First-principles data

r2SCAN+rVV10 gives Ti6RhCu (space group Fmmm) a density of states within about 0.4 eV of the Fermi level of 0.980 states/eV per atom.

r²SCAN predicts that Ir_Co in Hf2MnCo3 (space group R-3m) (on 1 of 12 sublattice sites) has a density of states within about 0.4 eV of the Fermi level of 0.767 states/eV per atom, a spin polarisation near the Fermi level of -30.32 %, a net spin moment of the cell of 21.39 μB and a largest spin moment on one atom of 2.907 μB.

r²SCAN gives neutral C_N (site 3 of 3) in Hf6CN5 (space group P2/m) (periodic cell with 24 atoms) a density of states within about 0.4 eV of the Fermi level of 0.219 states/eV per atom.

GGA-PBEsol predicts that a neutral Sc-on-Y antisite in Y2Sc2BBr5 (space group C2/m) (30-atom cell) has a density of states within about 0.4 eV of the Fermi level of 0.402 states/eV per atom.

optB88-vdW gives Sc substituting for Nb (3-fold site) in Nb3GaC2 (space group P63/mmc) (1 in 24) a density of states within about 0.4 eV of the Fermi level of 0.342 states/eV per atom.

GGA-PBEsol predicts that neutral V_W in Ti2WRu (space group P4/mmm) (periodic cell with 32 atoms) has a density of states within about 0.4 eV of the Fermi level of 0.893 states/eV per atom.

r2SCAN+rVV10 gives Bi_Mo (next to 6 Se) in a sheet of NbMo2Se4Te2 (on 1 of 6 sublattice sites) a density of states within about 0.4 eV of the Fermi level of 0.451 states/eV per atom.

r²SCAN gives V substituting for Al (next to 6 Al and 6 Co) in Co2Al5 (space group P63/mmc) (1 in 20) a density of states within about 0.4 eV of the Fermi level of 0.315 states/eV per atom.

r²SCAN gives Ga substituting for Ni in RhCoNiAl (space group I-4m2) (1 in 8) (remark: doubtful: the cell's symmetry or starting geometry may have kept it from a lower structure) a density of states within about 0.4 eV of the Fermi level of 0.571 states/eV per atom, a spin polarisation near the Fermi level of -43.25 %, a net spin moment of the cell of 19.06 μB and a largest spin moment on one atom of 1.677 μB.

HSE12 predicts that Ga substituting for Ge in ZnGeAs2 (space group P-4m2) (1 in 8) (remark: doubtful) has a density of states within about 0.4 eV of the Fermi level of 0.178 states/eV per atom.

AM05 predicts that Ni3Au (space group I4/mmm) has a density of states within about 0.4 eV of the Fermi level of 1.503 states/eV per atom, a spin polarisation near the Fermi level of -62.87 % and a largest spin moment on one atom of 0.573 μB.

r²SCAN predicts that neutral V_Al in ordered In0.5Al0.5P0.5Sb0.5 (space group P21/m) (periodic cell with 32 atoms) has a density of states within about 0.4 eV of the Fermi level of 0.318 states/eV per atom.

HISS predicts that ordered LaAu2In0.5Ga1.5 (space group P-4m2) has a density of states within about 0.4 eV of the Fermi level of 0.393 states/eV per atom.

HSE predicts that W_Si in Co3Si (space group P63/mmc) (on 1 of 6 sublattice sites) has a density of states within about 0.4 eV of the Fermi level of 0.521 states/eV per atom.

LDA gives neutral V_Sr in LiSr2RuO6 (space group Fm-3m) (periodic cell with 40 atoms) a density of states within about 0.4 eV of the Fermi level of 0.417 states/eV per atom.

OFR2 predicts that Sb_Ge (next to 2 C and 2 Ge) in Ge4SiC (space group I-4m2) (on 1 of 20 sublattice sites) has a density of states within about 0.4 eV of the Fermi level of 0.140 states/eV per atom.

HSE predicts that Na_Ni in Ni2B (space group I4/mcm) (on 1 of 16 sublattice sites) has a density of states within about 0.4 eV of the Fermi level of 0.359 states/eV per atom.

r2SCAN+rVV10 gives Al substituting for V (6-fold site) in Mo2V2STe7 (space group P3m1) (1 in 6) a density of states within about 0.4 eV of the Fermi level of 0.499 states/eV per atom, a spin polarisation near the Fermi level of 26.03 %, a net spin moment of the cell of 6.782 μB and a largest spin moment on one atom of 1.780 μB.

GGA-PBEsol gives Ta3W5 (space group Im-3m) a density of states within about 0.4 eV of the Fermi level of 0.528 states/eV per atom.

GGA-PBEsol predicts that vanadium replacing tin in zeta′-Au5Sn (on 1 of 4 sublattice sites) has a density of states within about 0.4 eV of the Fermi level of 0.422 states/eV per atom, a spin polarisation near the Fermi level of 24.31 %, a net spin moment of the cell of 2.188 μB and a largest spin moment on one atom of 2.067 μB.

optB88-vdW gives SnGeTe2 (space group Cmcm) a density of states within about 0.4 eV of the Fermi level of 0.266 states/eV per atom.

rVV10 predicts that Mo2VReS8 (space group Cm) has a density of states within about 0.4 eV of the Fermi level of 0.454 states/eV per atom.

mBEEF predicts that Y2RuNi3Ga4 (space group P-4m2) has a density of states within about 0.4 eV of the Fermi level of 0.540 states/eV per atom.

r²SCAN predicts that Pd3AgCu2 (space group P4/mmm) has a density of states within about 0.4 eV of the Fermi level of 0.944 states/eV per atom.